r2SCAN gives monoclinic SrLa2F8 (Cm) (remark: elastically unstable) a density of 5.06 g/cc.
r2SCAN gives rhombohedral Ag8SeF6 (R-3) (remark: elastically unstable) a density of 7.15 g/cc.
r²SCAN+rVV10 predicts that Rb4MnS4 (P42/nmc) has a density of 3.08 g/cc.
r2SCAN predicts that tetragonal Y2Pd2Pt4B (I4/mmm) has a density of 13.4 g/cc.
r2SCAN gives tetragonal Cr8Rh (I4/mmm) a density of 7.25 g/cc.
r²SCAN+U gives LiSrWF8 (I-4) a density of 4.94 g/cc.
r2SCAN gives tetragonal Sr2Rh4InSb3 (P-4m2) a density of 8.05 g/cc.
r2SCAN predicts that BiTa(P2O7)2 (P21/c) has a density of 3.99 g/cc.